DFT results

[DFT (r2SCAN)] Ge2O7ScY (C2, #5), T/K = 300: lattice thermal conductivity (κl) along [100] = 3.6 W m⁻¹ K⁻¹, κL along b = 2.5 W m⁻¹ K⁻¹, κL,c = 3.3 W m⁻¹ K⁻¹
[DFT (r2SCAN)] Ca(HF2)2 (Fddd), at 300 K: κ_lat = 3.2 W m⁻¹ K⁻¹, κL (isotopically pure) = 3.2 W m⁻¹ K⁻¹, phonon thermal conductivity κph in grains of size 100 nm = 2.8 W m⁻¹ K⁻¹, thermal diffusivity of the lattice = 1.3 mm²/s, heat-capacity-weighted anharmonic linewidth (% of frequency) = 5.9
[r2SCAN+rVV10] palladium(II) fluorosulfate (P-3, #147), T/K = 300: lattice thermal conductivity (κl) along [100] = 2.4 W m⁻¹ K⁻¹, κL along b = 2.4 W m⁻¹ K⁻¹, κL,c = 0.88 W m⁻¹ K⁻¹
[DFT (r2SCAN)] O24P6Sn3W (R3, #146), T/K = 300: lattice thermal conductivity (κl) along [100] = 1.4 W m⁻¹ K⁻¹, κL along b = 1.4 W m⁻¹ K⁻¹, κL,c = 1.2 W m⁻¹ K⁻¹